Ca-Mg-Al compound CaMgAl (space group Amm2) by r²SCAN → average QTAIM charge of Ca 1.27 e, average QTAIM charge of Mg 0.76 e, average QTAIM charge of Al -1.96 e
K3MnU2Se6 (potassium manganese uranium selenide) (space group C2/m) by r2SCAN+rVV10 → average QTAIM charge of K 0.79 e, average QTAIM charge of Mn 1.21 e, average QTAIM charge of U 1.92 e, average QTAIM charge of Se -1.24 e
SrSnO3 (strontium tin oxide) (space group Imma) by r²SCAN → average QTAIM charge of Sr 1.63 e, average QTAIM charge of Sn 2.59 e, average QTAIM charge of O -1.41 e
La-In-Ga compound La3In2Ga4 (space group C2/m) by r²SCAN → average QTAIM charge of La 1.46 e, average QTAIM charge of In -0.70 e, average QTAIM charge of Ga -0.74 e
LaCu4As3 (lanthanum copper arsenide) (space group P4/mmm) by r²SCAN → average QTAIM charge of La 1.60 e, average QTAIM charge of Cu 0.21 e, average QTAIM charge of As -0.81 e
Ta-Pd-Au compound TaPd3Au2 (space group Cmmm) by r²SCAN → average QTAIM charge of Ta 1.68 e, average QTAIM charge of Pd -0.27 e, average QTAIM charge of Au -0.44 e
Ta2FeSi2 (tantalum iron silicide) (space group C2/m) by r²SCAN → average QTAIM charge of Ta 1.11 e, average QTAIM charge of Fe -0.71 e, average QTAIM charge of Si -0.76 e
HgGa2Se3S (space group P1) by r2SCAN+rVV10 → average QTAIM charge of Hg 0.46 e, average QTAIM charge of Ga 1.13 e, average QTAIM charge of Se -0.64 e, average QTAIM charge of S -0.82 e
Ba2CuF6 (barium copper fluoride) (space group Cmce) by r2SCAN+U → average QTAIM charge of Ba 1.73 e, average QTAIM charge of Cu 1.39 e, average QTAIM charge of F -0.81 e
Ti-Mn compound TiMn3 (space group C2/m) by r²SCAN → average QTAIM charge of Ti 1.25 e, average QTAIM charge of Mn -0.42 e
LaOsSi3 (space group I4mm) by r²SCAN → average QTAIM charge of La 1.55 e, average QTAIM charge of Os -1.92 e, average QTAIM charge of Si 0.12 e
Ba3Zn6Si4TeO20 (space group C2/m) by r²SCAN → average QTAIM charge of Ba 1.67 e, average QTAIM charge of Zn 1.36 e, average QTAIM charge of Si 3.30 e, average QTAIM charge of Te 3.44 e, average QTAIM charge of O -1.49 e